First-principles data

formula, symmetry, case, method, remark, result
NaMg₇C₁₂, C2/m, short dopant–dopant distance, r2SCANh, "doubtful: the moment doesn't fit the electron count, so bands are partly filled on this k-mesh", theoretical maximum bandgap in the neighbourhood of the Fermi energy 1.648 eV; theoretical energy separation between the highest filled and lowest empty states 0.000 eV; total spin moment per cell 1.5 μ_B; maximum local spin moment 0.117 μ_B
Li4IrO4, I4/m, "(110) surface, 10.1 Å film", DFT-PBEsol, not the ground state; doubtful: two programs disagree under PBEsol, net magnetization 0.3 Bohr magnetons per atom
In₄AsSb₃, I4̄2m, -, DFT-PBEsol, -, Voigt–Reuss–Hill shear modulus 21.53 GPa; VRH-averaged elastic modulus E 55.81 GPa; single-crystal elastic constant C11 64.83 GPa; single-crystal elastic constant C12 35.90 GPa; single-crystal elastic constant C13 36.00 GPa; single-crystal elastic constant C33 64.48 GPa
tungsten digermanide(101) surface, I4/mmm, 9.2 Å thin film, r2SCAN+SOC, -, work function Φ 4.9 eV
Ruddlesden–Popper Sr₃Ti₂O₇, I4/mmm, "Hf substituting for Sr (9-fold site), doped with 8.33% hafnium", DFT-r2SCAN, -, cell parameter a 3.900 Å; cell length c 20.29 Å; mean distance between the dopant and its 9 nearest neighbours 2.507 Å; change in average atomic volume -0.379 %
Sr2CaBN3, P4/mmm, "(110) surface, 10.4 Å film", rev-vdW-DF2, -, electron affinity (EA) 1.9 eV
Ru₄Co₄Si₃Ge, Pm, -, DFT-r2SCAN, -, density of states N(E) averaged over approximately EF ± 0.4 eV 0.709 states/eV per atom; spin polarization ratio near the Fermi energy -24.29 %; maximum local spin moment 1.495 μ_B
Al₃In₃Ga₂P₂As₆, Cm, -, PET-MAD-S 1.6+D3(BJ) (machine-learned potential), -, Voigt–Reuss–Hill shear modulus 35.24 GPa; VRH-averaged elastic modulus E 89.87 GPa; frequency of the highest optical mode at Γ in the computed cell 416.1 cm^-1; In₃GaPAs₃–Al₃GaPAs₃ mixing energy (P3m1 endmembers as reference) 4.241 meV/atom; Hill-averaged Poisson ratio 0.275; empirical-model Hv 5.321 GPa